Simulation summary

When the gas-phase dissociative ionization e⁻ + MoOFCl → MoOCl⁺ + F + 2 e⁻ is calculated with CCSD(T)//ωB97X-D3(BJ) (remark: not checked against measurements; some of this molecule's thresholds have a large triples correction), the thermochemical threshold energy at 0 K is 13.93 eV.